r²SCAN+U gives MgCrF5 (space group P212121) an average atomic basin volume of magnesium from Bader analysis of 4.6 Å³, an average atomic basin volume of chromium from Bader analysis of 7.5 Å³ and an average atomic basin volume of fluorine from Bader analysis of 13.5 Å³.
r²SCAN+rVV10 predicts that Ba2Pt4AgBi3 (space group P-4m2) has an average atomic basin volume of barium from Bader analysis of 26.0 Å³, an average atomic basin volume of platinum from Bader analysis of 26.1 Å³, an average atomic basin volume of silver from Bader analysis of 20.3 Å³ and an average atomic basin volume of bismuth from Bader analysis of 24.6 Å³.
r²SCAN+rVV10 gives C20H14ClNO2 (space group P-1) an average atomic basin volume of carbon from Bader analysis of 10.3 Å³, an average atomic basin volume of hydrogen from Bader analysis of 6.1 Å³, an average atomic basin volume of oxygen from Bader analysis of 17.3 Å³, an average atomic basin volume of nitrogen from Bader analysis of 15.0 Å³ and an average atomic basin volume of chlorine from Bader analysis of 31.5 Å³.
r²SCAN gives Sr2AgCuSe2F2 (space group P-4m2) an average atomic basin volume of silver from Bader analysis of 19.0 Å³, an average atomic basin volume of strontium from Bader analysis of 17.2 Å³, an average atomic basin volume of copper from Bader analysis of 14.7 Å³, an average atomic basin volume of selenium from Bader analysis of 28.8 Å³ and an average atomic basin volume of fluorine from Bader analysis of 14.0 Å³.
r²SCAN+U predicts that CsUI6 (space group R-3) has an average atomic basin volume of cesium from Bader analysis of 44.2 Å³, an average atomic basin volume of uranium from Bader analysis of 20.7 Å³ and an average atomic basin volume of iodine from Bader analysis of 52.5 Å³.
r²SCAN predicts that Sc2MnCo2 (space group Immm) has an average atomic basin volume of scandium from Bader analysis of 11.4 Å³, an average atomic basin volume of manganese from Bader analysis of 17.1 Å³ and an average atomic basin volume of cobalt from Bader analysis of 19.8 Å³.
r²SCAN predicts that Zr2NiRh (space group Amm2) has an average atomic basin volume of zirconium from Bader analysis of 14.3 Å³, an average atomic basin volume of nickel from Bader analysis of 18.6 Å³ and an average atomic basin volume of rhodium from Bader analysis of 22.4 Å³.
r²SCAN+U predicts that PbCuO2Cl (space group Cmcm) has an average atomic basin volume of lead from Bader analysis of 21.7 Å³, an average atomic basin volume of copper from Bader analysis of 11.1 Å³, an average atomic basin volume of oxygen from Bader analysis of 13.2 Å³ and an average atomic basin volume of chlorine from Bader analysis of 29.9 Å³.
r²SCAN+rVV10 gives Ga2Po5 (space group I4/m) an average atomic basin volume of gallium from Bader analysis of 18.9 Å³ and an average atomic basin volume of polonium from Bader analysis of 40.1 Å³.
r²SCAN+U+rVV10 gives MoF4 (molybdenum tetrafluoride) (space group P1) an average atomic basin volume of molybdenum from Bader analysis of 10.5 Å³ and an average atomic basin volume of fluorine from Bader analysis of 12.8 Å³.
r²SCAN predicts that TaNbSi2Sb2 (space group P4mm) has an average atomic basin volume of tantalum from Bader analysis of 15.1 Å³, an average atomic basin volume of niobium from Bader analysis of 14.8 Å³, an average atomic basin volume of silicon from Bader analysis of 16.4 Å³ and an average atomic basin volume of antimony from Bader analysis of 23.4 Å³.
r²SCAN predicts that KHf2(AsO4)3 (space group R-3c) has an average atomic basin volume of potassium from Bader analysis of 21.6 Å³, an average atomic basin volume of hafnium from Bader analysis of 9.9 Å³, an average atomic basin volume of arsenic from Bader analysis of 7.8 Å³ and an average atomic basin volume of oxygen from Bader analysis of 17.7 Å³.
r²SCAN+rVV10 gives CsScCl3 (space group P63/mmc) an average atomic basin volume of cesium from Bader analysis of 36.4 Å³, an average atomic basin volume of scandium from Bader analysis of 11.1 Å³ and an average atomic basin volume of chlorine from Bader analysis of 30.4 Å³.
r²SCAN+rVV10 predicts that Rb3Pm3PaS8 (space group R-3m) has an average atomic basin volume of rubidium from Bader analysis of 28.4 Å³, an average atomic basin volume of promethium from Bader analysis of 18.7 Å³, an average atomic basin volume of protactinium from Bader analysis of 20.2 Å³ and an average atomic basin volume of sulfur from Bader analysis of 34.5 Å³.
r²SCAN+rVV10 gives C7H9N3O2 (space group P-1) an average atomic basin volume of carbon from Bader analysis of 9.6 Å³, an average atomic basin volume of hydrogen from Bader analysis of 4.6 Å³, an average atomic basin volume of oxygen from Bader analysis of 18.6 Å³ and an average atomic basin volume of nitrogen from Bader analysis of 13.7 Å³.
r²SCAN+U gives CuCm2O4 (space group I4/mmm) an average atomic basin volume of copper from Bader analysis of 11.7 Å³, a ⟨V_Bader⟩(Cm) of 16.5 Å³ and an average atomic basin volume of oxygen from Bader analysis of 12.2 Å³.